LAK on r2SCAN geometries gives an H on metal at an O vacancy holding two H (charge +2) in low-density a-InGaZnO4 model with ρ = 4.75 g·cm⁻³ (remark: such values missed their lab check, which had only other elements; a learned potential made the glass; some sites include a lasting rearrangement of the glass) a size of the quadrupole coupling C_Q of ²H (mean over 8 sites) of 0.067 MHz, a size of the quadrupole coupling C_Q of ²H (lowest of 8 sites) of 0.040 MHz, a size of the quadrupole coupling C_Q of ²H (highest of 8 sites) of 0.086 MHz and a scatter (1σ) of the size of the quadrupole coupling C_Q of ²H (over 8 sites) of 0.017 MHz.

r²SCAN predicts that a hydroxyl's H at interstitial H (charge +1) in a-In–Ga–Zn–O with cation ratio In:Ga:Zn = 1:1:4 (remark: such values missed their lab check, which had only other elements; a learned potential made the glass; some sites include a lasting rearrangement of the glass) has a size of the quadrupole coupling C_Q of ²H (mean over 15 sites) of 0.226 MHz, a size of the quadrupole coupling C_Q of ²H (lowest of 15 sites) of 0.165 MHz, a size of the quadrupole coupling C_Q of ²H (highest of 15 sites) of 0.297 MHz, a scatter (1σ) of the size of the quadrupole coupling C_Q of ²H (over 15 sites) of 0.038 MHz, a size of the quadrupole coupling C_Q of ²H (mean over the 3 sites where its O is bonded to 1 Ga and 2 Zn) of 0.204 MHz and a size of the quadrupole coupling C_Q of ²H (mean over the 4 sites where its O is bonded to 1 In and 2 Zn) of 0.226 MHz.